compound & case & functional & remark & d$_{min}$(Al-Si) at the Al solute [Å] & d$_{min}$(Al-W) at the Al solute [Å] & d$_{min}$(Al-C) at the Al solute [Å] & Bader charge of the Al solute [e] & Voronoi polyhedral volume of the Al solute atom [Å^3] \\
\hline
Al substituting for Si at the coincidence interface of tetragonal WSi$_{2}$(110) with Si-terminated 3C-SiC(111) & ground-state solute site, one solute per 0.71 nm² of interface, lattice-matched at 4:9 surface cells with a 0.2° twist, SiC strained by -1.7% and -2.5% & r²SCAN & an idealized interface, with no sites tried inside the SiC & 2.60 & 2.62 & 3.18 & 1.91 & 14.8 \\